Computed values

[DFT (r2SCAN)] WAl [Pm-3m] (remark: the magnetic order is undecided): net magnetic moment = 0.00 μB/atom
[r2SCAN+rVV10] SrPt2Bi2 [P21/m]: net magnetic moment = 0.00 μB/atom
[DFT (r2SCAN)] B2 MnNi [Pm-3m]: net magnetic moment = 2.40 μB/atom
[DFT (r2SCAN)] Sc5O2 [C2/c]: net magnetic moment = 0.00 μB/atom
[DFT (r2SCAN)] La3AsO6 [Cmc21]: net magnetic moment = 0.00 μB/atom
[DFT (r2SCAN)] MoCoB [Pnma]: net magnetic moment = 0.00 μB/atom
[DFT (r2SCAN)] EuIr2As2 [P4/nmm]: net magnetic moment = 0.00 μB/atom
[DFT (r2SCAN)] CuSn2Sb3 [P3m1]: net magnetic moment = 0.00 μB/atom
[DFT (r2SCAN)] RuSi2 [Cmce]: net magnetic moment = 0.00 μB/atom
[DFT (r2SCAN)] Co3InSn2 [P6/mmm]: net magnetic moment = 0.00 μB/atom
[DFT (r2SCAN)] K2HfO3 [P63/mcm]: net magnetic moment = 0.00 μB/atom
[DFT (r2SCAN)] Pd7Au3 [C2/m] (remark: the magnetic order is undecided): net magnetic moment = 0.12 μB/atom
[DFT (r2SCAN)] Ga2GeO5 [Pnnm]: net magnetic moment = 0.00 μB/atom
[DFT (r2SCAN)] LaCuOSe [P4/nmm]: net magnetic moment = 0.00 μB/atom
[DFT (r2SCAN)] CrB-type ScGa (remark: the magnetic order is undecided): net magnetic moment = 0.10 μB/atom
[DFT (r2SCAN)] Zr5N2 [C2/c]: net magnetic moment = 0.00 μB/atom
[DFT (r2SCAN)] Cu2CdIn2Se5 [Cm]: net magnetic moment = 0.00 μB/atom
[DFT (r2SCAN)] double perovskite Ca3TeO6: net magnetic moment = 0.00 μB/atom
[DFT (r2SCAN)] Mg2CdO3 [P-3m1]: net magnetic moment = 0.00 μB/atom
[DFT (r2SCAN)] Th2Co2Tl [Cmmm]: net magnetic moment = 0.00 μB/atom
[DFT (r2SCAN)] NiVTe2 [Pmna]: net magnetic moment = 0.00 μB/atom
[DFT (r2SCAN)] Rh2B [Pnma]: net magnetic moment = 0.00 μB/atom
[r2SCAN+rVV10] SrP3 [C2/m]: net magnetic moment = 0.00 μB/atom
[DFT (r2SCAN)] ZnAlAsSe [Pmn21]: net magnetic moment = 0.00 μB/atom
[DFT (r2SCAN)] Ni8SiP2 [P-3]: net magnetic moment = 0.00 μB/atom
[DFT (r2SCAN)] Zn8TeSe7 [F-43m]: net magnetic moment = 0.00 μB/atom
[DFT (r2SCAN)] Mn4FeGa [C2/m]: net magnetic moment = 0.00 μB/atom
[DFT (r2SCAN)] B4 ZnO: net magnetic moment = 0.00 μB/atom; vs observed: ZnO (P63mc): saturation moment per atom 0.0045 μB (298 K, defect-induced magnetism, 480 nm thick film, maximum versus thickness; bulk is diamagnetic, SQUID magnetometry)
[r2SCAN+rVV10] BiSc4Te3 [I4/mmm]: net magnetic moment = 0.00 μB/atom
[DFT (r2SCAN)] Li2AlF5 [Cmcm]: net magnetic moment = 0.00 μB/atom
[DFT (r2SCAN)] ScAlCO [R-3m]: net magnetic moment = 0.00 μB/atom
[DFT (r2SCAN)] Ti3Si [Pm-3m]: net magnetic moment = 0.00 μB/atom